Calculated properties

Compound	Space group	Method	Electron effective mass m* [m0]
Y4MnS7	No. 8	DFT (r2SCAN)	0.64
ordered Mg0.75Hg0.25S	No. 215	DFT (r2SCAN)	0.24
Rb7O2BrCl2	No. 44	r2SCAN+rVV10	0.45
Pb(HF2)2	No. 70	DFT (r2SCAN)	1.50
CeThO4	No. 123	DFT (r2SCAN)	6.20
double perovskite Cs2NaInF6	-	DFT (r2SCAN)	0.58
Na4FeI6F	No. 216	r2SCAN+U+rVV10	1.80
C5H4O2S3	No. 14	r2SCAN+rVV10	3.60
LiScVF6	P42nm	r2SCAN+U	14.00
Li2ScInCl6	No. 148	r2SCAN+rVV10	2.50
Rb4CuCo2O7	No. 2	r2SCAN+U	39.00
Sr8P5Cl	No. 82	r2SCAN+rVV10	0.58
Rb3AuBr6	No. 71	r2SCAN+rVV10	1.50
Ba5GaRh2O11	No. 62	DFT (r2SCAN)	11.00
Ba2SrBi2	No. 164	r2SCAN+rVV10	0.37
AgCu5Cl12	P-1	r2SCAN+rVV10	5.40
TlAcO3	No. 11	DFT (r2SCAN)	0.44
LuCd2SbO6	R3	DFT (r2SCAN)	0.28
RaPb2Br6	No. 162	r2SCAN+rVV10	0.53
K3MgIn3Br8	No. 166	r2SCAN+rVV10	1.00
SmMoO4F	No. 14	DFT (r2SCAN)	3.40
PdPaI6	No. 12	r2SCAN+rVV10	0.78
PrPS	No. 62	DFT (r2SCAN)	0.33
NaMg2AlS4	No. 121	DFT (r2SCAN)	0.30